Computed values

1. V(001)/P4mm-PbTiO₃(001)/V(001) junction in short circuit, thickness 17 cation planes, terminated by PbO, body-centered cubic vanadium strained to match the ferroelectric, abrupt junctions, single-domain state: r2SCAN+rVV10 (remark: not checked against measurements) average out-of-plane polar displacement of cations relative to anions in the bulk 0.41 Å
2. RuSi (Pm-3m), free-standing 0.21 nm thick (110) film, 1 atomic layer: RPBE on rescaled r2SCAN geometries largest local magnetic moment on any atom 1.04 μB, lowest site magnetic moment (largest moment taken as positive) -0.04 μB, summed site magnetic moments Σm_i per 2-atom cell 1.00 μB
3. transfer of the cyclic CCHCHCHCH ligand from adsorbed Mo(cyclo[CCHCHCHCH])(CH₂CHCH₂)(CO)₂ to the Mo(111) surface, giving Mo(CH₂CHCH₂)(CO)₂* and cyclo[CCHCHCHCH]*: RPBE//rev-vdW-DF2 (remark: this method puts whole depositions too far uphill) reaction energy E_rxn, non-interacting separate adsorbates -0.83 eV
4. gas-phase dissociative electron attachment e⁻ + MgEtCl → MgEt⁻ + Cl: PBE0-D3(BJ)//ωB97X-D3(BJ) (remark: not checked against measurements) thermodynamic energy threshold E_thr at 0 K 3.93 eV
5. reaction [VO(OH)₃] + C₂H₂O₄ ⇌ [VO(C₂O₄)(OH)(H₂O)₂] in aqueous solution, ligand, in any protonation state: oxalate: DLPNO-CCSD(T)/CBS//B3LYP-D4 plus ωB97M-V/SMD solvation with no outer waters (remark: not checked against measurements, and ωB97M-V/SMD's mean absolute error on binding constants is 8.1 log units; a large T1 diagnostic) log10 equilibrium constant (25 °C) 3.3
6. wurtzite Al0.75Sc0.25N with In on 8.33% of the cation sites, stress-free, one quasi-random Al32Sc12In4N48 cell: DFT (LDA) basal-plane static dielectric constant at fixed strain 9.70, c-axis static dielectric constant, strain-clamped 12.60
7. the 180° domain wall on (21-30) in wurtzite LiI, an IDB* with a kink every 2½ cells, whose step moves those kinks, at -3% biaxial strain across the polar axis: HSE06 on r2SCAN+rVV10 geometries (remark: not checked against measurements; small changes of the gap are unreliable) computed energy gap (of a single domain, on the supercell's k-mesh) 5.39 eV, computed energy gap (with the walls, on the supercell's k-mesh) 5.39 eV, VBM shift relative to a single domain 0.01 eV, conduction band edge energy referenced to the single-domain conduction band edge 0.01 eV
8. gaseous Rh(OH), name: hydroxorhodium: ωB97M-V//ωB97X-D3(BJ) (remark: not checked against measurements; a ground state's spin is unsure; spin-contaminated; not a one-electron transition, so may not be a spectrum's first strong band) vertical detachment energy (VDE) of the anion 0.99 eV
9. a-SiO₂ surface at a coverage of 4.1 OH/nm², band of the rock of CH3 bonded to Si (2 modes per cell) at the reacting site after the step O-H* + SiMe2(NMe2)2 → O-SiMe(NMe2)2* + CH4, 1.5 nm² supercell: r2SCAN+rVV10 (remark: one small patch, and a learned potential made the glass; the product may have lower forms) contrib. of named motion to band 53 %
10. Cu (Fm-3m), free-standing 0.92 nm diameter [100] nanowire, 21 atoms per repeat: DFT-r2SCAN density of states at the Fermi level 0.385 states/(eV atom)
11. H-passivated Si(001)-2×1, except at the reaction site, with a single Sn atom in the closest non-bonded top-layer site of the same type, reaction SiHCl3(g) → SiHCl2* + Cl* (dissociative adsorption) at the two atoms of one dimer (bare Si and bare Si), surface cell area 2.36 nm²: r2SCAN+rVV10 ZPE shift of the forward reaction barrier, from the adsorbed state -0.01 eV, zero-point correction to ETS, with the separated reactants as the zero of energy 0.00 eV, ZPE contribution to the adsorption energy of the precursor state before reaction 0.01 eV, zero-point correction to ΔE_rxn, from the separated reactants to the product 0.02 eV
12. CH₂CHC adsorption on Ni-terminated δ-Ni₂Si(100), axes ordered b < a < c: RPBE//rev-vdW-DF2 (remark: the same calculation in rev-vdW-DF2 missed its lab check) formation energy relative to CH₄(g) and H₂(g) 4.32 eV
13. Si(100)-(2×1), with one OH and one H on each dimer, and every OH on the same side of the row, band of the antisymmetric C-H stretch of CH3 bonded to N (the higher in wavenumber of 2 such; 2 modes per cell) at the reacting site after the step O-H* + Hf(NEtMe)4 → O-Hf(NEtMe)3* + HNEtMe, 1.2 nm² cell: DFT-PBEsol (remark: the product may have lower forms) mean length of the bonds involved in the stretch 1.106 Å
14. SiH(NMe2)3 adsorbed on bare Ge(100), with buckled dimers (p(2×2)), non-dissociative adsorption, θ = 0.78 nm⁻²: HSE06-D3//r2SCAN+rVV10 (remark: the same calculation in r2SCAN+rVV10 missed its lab check) adsorption energy (negative if bound) -1.64 eV
15. hexagonal Ti₂AlC (P6₃/mmc, no. 194), interstitial oxygen diffusion, along the fastest diffusion direction, in the (001) plane: RPBE + harmonic transition-state theory on rescaled r2SCAN geometries and vibrations (remark: not checked against measurements; one saddle of the network is mostly a move of host atoms, with an assumed prefactor; reaching this path from the most stable site may cost more) log10 of the diffusion coefficient in m²/s at 100 °C -22.6, log10 of the diffusion coefficient in m²/s at 400 °C -15.1, log10 of the diffusion coefficient in m²/s at 800 °C -11.6, diffusion activation energy Q (from the slope of the Arrhenius plot at 400 °C) 1.24 eV, base-10 logarithm of the Arrhenius prefactor for diffusion in m²/s at 400 °C -5.8
16. near-interface Ti_Ga plus H in an a-HfO₂/a-InGa₃Zn₂O₈ stack, 3.0 Å into the a-InGa₃Zn₂O₈ from interface 1: DFT-r2SCAN (remark: one site in one model; includes a wider rearrangement of the stack; not checked against measurements) passivation reaction energy at the midgap Fermi level of amorphous InGa₃Zn₂O₈, chemical potential set by H₂ molecules (negative if exothermic) -1.76 eV
17. atomic O adsorbed on Ru(10-15) precovered with 1.8 (EtCp) per nm², 1.69 nm² cell: RPBE//rev-vdW-DF2 (remark: the same calculation in rev-vdW-DF2 missed its lab check on clean surfaces; the clean surface's cell may differ in width) weakening of adsorption relative to the clean surface (positive if weaker) -0.05 eV
18. the gas-phase reaction HfCl3(NHMe) → HfCl3 + NHMe: PBE0-D3(BJ) length of the Hf-N bond to the dissociating ligand before dissociation 1.973 Å, sum of Wiberg-Mayer bond orders to the leaving ligand 1.15, relaxed force constant of the dissociating bond 379 N/m, Σq_Bader over the atoms of the leaving ligand, reactant state -0.50 e, bond snapping energy (electronic, unrelaxed fragments) 445 kJ/mol
19. gaseous ZnMe(nPr), name: methyl(propyl)zinc: binary-encounter-Bethe (BEB) theory on Hartree-Fock orbitals with an ωB97M-V threshold (remark: not checked against measurements) σ_max (total electron-impact ionization) 14.2 Å², E(σ_max) for electron-impact ionization 76 eV
20. orthorhombic NiSi₂P₃ (Imm2, no. 44), structure optimized with r2SCAN, axes chosen so that b > c > a: LAK Sharvin conductance per unit area through the (001) plane 0.120 ×10¹⁵ S/m², Sharvin conductance per unit area through the (100) plane 0.305 ×10¹⁵ S/m², Sharvin conductance per unit area through the (010) plane 0.109 ×10¹⁵ S/m², Sharvin conductance per unit area through the (110) plane 0.297 ×10¹⁵ S/m², Sharvin conductance per unit area through the (101) plane 0.270 ×10¹⁵ S/m², Sharvin conductance per unit area through the (011) plane 0.118 ×10¹⁵ S/m²
21. a-Ga₂O₃ with interstitial Cl, mean over sites, Fermi level at the conduction band minimum, against ½Cl₂: HISS (remark: a learned potential made the glass; not checked against measurements) formation energy in charge state -1 -1.74 eV
22. Hf + Au system (two neutral atoms in free space), lowest-energy electronic state found: scalar-relativistic r2SCAN excitation energy from the lowest to the next electron configuration found at 0.45 Å 0.78 eV, excitation energy from the lowest to the next electron configuration found at 0.6 Å 0.46 eV, excitation energy from the lowest to the next electron configuration found at 0.7 Å 0.35 eV, excitation energy from the lowest to the next electron configuration found at 0.8 Å 0.06 eV, excitation energy from the lowest to the next electron configuration found at 0.9 Å 0.21 eV, excitation energy from the lowest to the next electron configuration found at 1 Å 0.21 eV
23. amorphous Si₃₆N₂₂C₂₈H₅₄ (SiCN:H, [H] = 39 at.%), reaction Si-CH3 + H2O → Si-OH + CH4 of one molecule with one Si-CH3 bond, at the saddle point for one representative bond, initial d(Si–C) = 1.86 Å, attacked Si bound to 2 N + 2 C, leaving C to 3 H + 1 Si, initial angles to the bond at C = 110°, 110°, 113°: r2SCAN+rVV10 (remark: the glass is a bond-switching model) Bader effective charge of the Si being attacked 2.98 e, net atomic charge of the leaving C from Bader analysis -0.57 e, q_Bader(O of the molecule) -1.38 e, atoms-in-molecules (AIM) net charge of the transferred hydrogen 0.59 e
24. bare TiN(100), reaction Ru(chd)(CO)3 → Ru(chd)(CO)2* + CO* (Ru(chd)(CO)3 = tricarbonyl(1,3-cyclohexadiene)ruthenium) at a full inhibitor layer of butanethiol (bound by BuSH → C4H9S* + ½ H2; 5.6 per nm²), 1.78 nm² cell, gas at 10 Pa: transition-state theory on optB88-vdW//r2SCAN+rVV10 (remark: not checked against measurements; from a constrained structure, not a true saddle; its electronic state is in doubt; the reference layer relaxed to a lower form; with estimated vibrations) base-10 logarithm of the unimolecular rate constant from the adsorbed state in s⁻¹ at 250 °C -54.2
25. vacant O site in amorphous In–Ga–Zn oxide (In:Ga:Zn = 2:1:1), structure 3, 171 atoms per cell, EF = EC, μ = ½E(O₂): HISS (remark: a learned potential made the glass; not checked against measurements) formation energy of the energetically most favourable site, charge +2 2.66 eV, formation energy of the energetically most favourable site, charge 0 2.65 eV
26. interstitial O atom in the vicinity of the a-Al₂O₃/a-InGa₃Zn₂O₈ interface, depth of 2.9 Å in amorphous Al₂O₃ from interface 2, 4 Al neighbor(s) in charge state +2, 3 Al neighbor(s) in charge state -2: DFT-HSE06 (remark: one site in one model; a metastable level; the glass itself may hold the carrier; this method missed its lab check; includes rebonding) vertical CTL (+1 → 0) referenced to the VBM of a-InGa₃Zn₂O₈ 3.15 eV, relaxation energy after the vertical transition from charge +1 to 0 2.67 eV, ΔQ (+1/0) 9.2 amu^½ Å
27. cubic GaP (F-43m, no. 216), γ-line for a rigid shift of 1/2[1-10] on the (111) plane, shuffle plane, 2% in-plane biaxial tension: DFT-r2SCAN (remark: not checked against measurements) γ_usf, relaxed parallel as well as perpendicular to the slip plane 1503 mJ/m², fraction of the full slip at which the generalized stacking fault energy peaks, also relaxed laterally 0.5
28. one Mg atom on free-standing graphene with a hexavacancy (one ring removed): HSE06+rVV10 on r2SCAN+rVV10 geometries (remark: the same calculation in r2SCAN+rVV10 missed its lab check) binding energy at the most stable site, relative to the free atom (positive = bound) 4.62 eV, energy at the most stable site relative to an adatom on the pristine sheet -4.45 eV
29. InAl7N8 (Cm), interstitial C, an ordered alloy: DFT-r2SCAN Bader charge of the C atom in charge state +4 1.20 e, Bader charge of the C atom in charge state +2 0.61 e, Bader charge of the C atom in charge state +1 -0.18 e, Bader charge of the C atom in charge state 0 -0.84 e, Bader charge of the C atom in charge state -1 -1.52 e, Bader charge of the C atom in charge state -2 -2.02 e
30. first intermediate in the aqueous cleavage of the Si-Si bond of SiH2(OH)-SiF3 (a cluster model of silicon) by F⁻, 3 further explicit waters, etchant at 1 mol/L, associative path; at this point: adduct: ωB97M-V/SMD//B3LYP-D4 WBI of the Si–Si bond to the leaving group 0.67, partial charge on the central Si from IAO population analysis 1.11 e, charge of the departing Si atom in the intrinsic atomic orbital basis 1.35 e, Wiberg bond order of the new Si–F bond 0.43
31. amorphous oxide with a metal composition of In:Ga:Zn = 4:2:3, O atom (bonded to 3 In; 2.93 Å from the defect) at an O vacancy holding one H (charge +1; as H on metal; the missing O was bonded to 3 In and 1 Zn; nearest metals In at 2.1 Å, In at 2.3 Å, Zn at 2.4 Å, In at 2.7 Å and Zn at 3.1 Å): DFT-r2SCAN (remark: not checked against measurements; a learned potential made the glass; without the cell's charged background, about 0.2 eV higher per unit of positive charge; with the core hole its sign may differ) O 1s BE shift (initial state only) vs. mean O BE of the defect-free film -0.15 eV, O 1s binding energy shift without final-state effects, relative to the same atom in the absence of the defect 0.01 eV
32. tetragonal TaAl₃ (I4/mmm, no. 139), [100](010) slip, interplanar spacing 1.92 Å at the slip plane: LDA on r2SCAN geometries (remark: not checked against measurements) γus (normal relaxation only) 2256 mJ/m²